DFT results

Formula & Space group & Case & Method & Result \\
\hline
Bi$_2$CdGeO$_6$ & #7 & - & r2SCANh & calculated band-gap energy 2.96 eV \\
NiIn & #12 & - & r2SCAN & G-modulus 51 GPa; E-modulus 134 GPa \\
In$_3$AlN$_4$ & #8 & - & HSE06 & enthalpy of formation -0.26 eV atom⁻¹ \\
NaCaHO & #8 & - & r2SCAN+rVV10 & crystal density 2.44 g/cm^3; energy relative to the most stable decomposition products 34 meV per atom; cohesive energy per atom 3.89 eV atom⁻¹ \\
lutetium carbodiimide & #12 & temperature: 1600 & PET-MAD, by classical dynamics & linear thermal expansivity α averaged over 300–1600 K in MD with a foundation potential 4.4 10⁻⁶/K \\
MnSiTe$_3$ & #148 & - & r2SCAN & average volume per atom 29.6 Å^3/atom \\
PdPtInPb & #63 & - & r2SCAN & B$_0$ 111 GPa \\
orthorhombic potassium thiocyanate & - & - & r2SCAN+rVV10 & calculated band-gap energy 4.44 eV \\